Computed values

We ran DFT-r2SCAN on tetragonal hafnium gallium arsenide (Hf$_{2}$GaAs$_{3}$) [P-4m2] and found that its band center ε_4s − E$_{F}$ of occupied As states is -11.05 eV, its 4p orbital population per As atom (occupied states) is 3.6 and its band center ε_4p − E$_{F}$ of occupied As states is -3.16 eV.
We ran r2SCAN+U+rVV10 on triclinic MnH10As4O16 [P-1] and found that its largest local spin moment inside an integration sphere is 4.24 μ_B.
When monoclinic SrGe$_{3}$S$_{4}$ [Pm] is calculated with DFT-r2SCAN, the electron effective mass m$_{n}$* (density of states) is 0.57 m₀, the N$_{c}$ at room temperature is 1.1e+19 cm^-3, the energy separation to the next conduction band is 0.60 eV, the effective mass of holes is 1.1 m₀, the effective hole mass for density of states calculations is 1.8 m₀ and the valence band effective density of states N$_{v}$ at room temperature is 6.2e+19 cm^-3.
We ran DFT-r2SCAN on tetragonal ScHfAl$_{2}$ intermetallic [P4/mmm] and found that its real part of the dielectric constant at a wavelength of 633 nm is 1.0 and its ε″(633 nm) is 19.
When rhombohedral nickel rhenium fluoride (NiReF$_{6}$) [R-3] is calculated with r2SCAN+U shifted to the HSE06 gap, the threshold energy for direct absorption of 1 per micrometer is 4.49 eV, the calculated absorption onset energy minus bandgap is 0.49 eV, the threshold energy for direct absorption of 10 per micrometer is 4.60 eV, the coefficient of direct absorption for 589 nm light is 0.00 per μm and the ideal PCE at 0.5 μm absorber thickness (direct transitions only) is 0.0 %.
We ran DFT-r2SCAN on orthorhombic Pd$_{3}$Pt$_{2}$Ag$_{3}$ intermetallic [Immm] and found that its 400–700 nm absorption cross section per volume of a sphere in water in the small-particle limit is 19 μm²/μm³ and its 700–1350 nm absorption cross section per volume of a sphere in water in the small-particle limit is 4.0 μm²/μm³.
We ran r2SCAN+U on monoclinic lanthanum cobalt rhodium oxide (La$_{2}$CoRhO$_{6}$) [C2/m] and found that its density of states at the Fermi level is 0.074 per eV per atom.
When orthorhombic cadmium indium chromium sulfide (CdInCrS$_{4}$) [Imma] is calculated with DFT-r2SCAN, the energy separation to the next valence band of the same spin is 0.00 eV.
When hexagonal La$_{2}$Au$_{3}$Ga$_{6}$ intermetallic [P-62m] is calculated with DFT-r2SCAN, the average interband contribution to Im(ε) in the 800–2500 nm range is 39.
We ran r2SCAN+rVV10 on hexagonal calcium arsenide (Ca$_{5}$As$_{3}$) [P6$_{3}$/mcm] and found that its 4s orbital population per As atom (occupied states) is 1.8, its band center ε_4s − E$_{F}$ of occupied As states is -10.87 eV, its 4p orbital population per As atom (occupied states) is 4.9 and its band center ε_4p − E$_{F}$ of occupied As states is -2.80 eV.
We ran r2SCAN+rVV10 on monoclinic tantalum molybdenum selenide (Ta$_{4}$MoSe$_{10}$) [Cm] and found that its magnetization is 0.065 T and its spin polarization P at the Fermi energy is 15 %.
When monoclinic C$_{13}$H$_{12}$O$_{6}$ [P2$_{1}$] is calculated with r2SCAN + spin-orbit coupling, the spin splitting ΔE$_{VB}$ is 0.00 meV and the conduction-band spin splitting is 1 meV.
When orthorhombic C$_{10}$H$_{10}$Cl$_{6}$N$_{2}$Pt [Ibam] is calculated with r2SCAN+rVV10, the average net Bader charge per N atom is -1.36 e, the average net Bader charge per H atom is 0.23 e, the average net Bader charge per Pt atom is 1.07 e, the average net Bader charge per C atom is 0.20 e and the average net Bader charge per Cl atom is -0.46 e.
When monoclinic RbCuRuCl6 [C2] is calculated with DFT-HSE06, the calculated electronic band gap is 1.7 eV.
We ran DFT-r2SCAN on Pt2AgB [R-3m] and found that its ε$_{2}$ at 0.5 eV excluding the intraband (Drude) term is 13, its ε$_{2}$ at 0.75 eV excluding the intraband (Drude) term is 26, its ε$_{2}$ at 1 eV excluding the intraband (Drude) term is 41, its ε$_{2}$ at 1.25 eV excluding the intraband (Drude) term is 30, its ε$_{2}$ at 1.5 eV excluding the intraband (Drude) term is 26 and its ε$_{2}$ at 2 eV excluding the intraband (Drude) term is 14.
We ran r2SCAN shifted to the HSE06 gap on orthorhombic K$_{3}$Na$_{4}$Si$_{3}$(BF$_{4}$)F$_{18}$ [Imm2] and found that its threshold energy for direct absorption of 1 per micrometer is 10.27 eV, its calculated absorption onset energy minus bandgap is 0.64 eV, its threshold energy for direct absorption of 10 per micrometer is 10.87 eV, its coefficient of direct absorption for 589 nm light is 0.00 per μm and its ideal PCE at 0.5 μm absorber thickness (direct transitions only) is 0.0 %.